DFT results

AlB3N4 (Imm2)
functional: PBE+D3(BJ)
me*: 0.67 m_0

Al2PAs (R3m)
functional: revPBE
me*: 0.33 m_0

WMoSe4, nanosheet, under an in-plane biaxial strain of +1%
functional: PBE+SOC
me*: 0.42 m_0

Mo4Se7Te (Cm), +2% uniaxial strain along [001], other dimensions held
functional: rev-vdW-DF2
remark: doubtful
me*: 0.62 m_0

HfTi3O8 (P2/m), (100) biaxial strain, ε∥ = -1.5%, ε⊥ = 0
functional: DFT (LDA)
remark: doubtful
me*: 0.88 m_0

MgCd2SeTe2 (P3m1)
functional: DFT-PBEsol
me*: 0.09 m_0

α-LiGaO2 (R-3m), +1.2% uniaxial strain along [11-20]
functional: DFT (r2SCAN)
me*: 0.41 m_0

SrAl2TiO6 (R32), at a pressure of 1.5 GPa
functional: GLLB-SC
remark: doubtful
me*: 2.69 m_0

SnSi7C8 (Pm), +1.5% [010]/[100] shear strain
functional: DFT (LDA)
me*: 0.34 m_0

GeSiO4 (P2_1), -1.6% (001) biaxial strain
functional: revPBE+D3(BJ)
me*: 0.63 m_0

fluorite HfO2
functional: r²SCAN+rVV10
me*: 0.84 m_0

SrLaGaO4 (I4mm), +1% axial strain in the [110] direction
functional: DFT-PBEsol
me*: 0.65 m_0

TiBrCl (P4/nmm)
functional: optB86b-vdW
remark: doubtful
me*: 1.13 m_0

SnZnO2 (P4mm)
functional: PBE+D3(BJ)
remark: doubtful
me*: 0.32 m_0

double perovskite Cs2NaYCl6, at a pressure of 1.5 GPa
functional: GLLB-SC
me*: 1.21 m_0

BaAl2HfO6 (R32)
functional: DFT-PBE
me*: 0.51 m_0